Calculated properties

copper in Fm-3m, (111) cleavage with Mn replacing Cu atoms at the fracture plane, 9.04 Mn per nm² or 1 per 2 primitive cells of the plane, neutral cell, cut between atomic planes 2.06 Å apart by r2SCAN (remark: this method missed its lab check) → segregation energy per Mn atom from the bulk to the relaxed fracture surface (negative for an embrittler) -0.05 eV, relative change in relaxed W_sep vs. the pure crystal -2.4 %